Calculations on diffusion of the pair of substitutional P and a vacancy on Ni sites along the coincidence interface of NiAl(110) with Si-terminated 3C-SiC(111) (10:14 coincidence cell, rotation angle 10.9°, SiC strained by 1.4% and -0.6%) with r2SCAN meta-GGA (remark: this method missed its lab check; an idealized interface) yield a defect segregation energy, E<sub>seg</sub>, from the NiAl bulk to the boundary (negative for attraction) of -1.84 eV.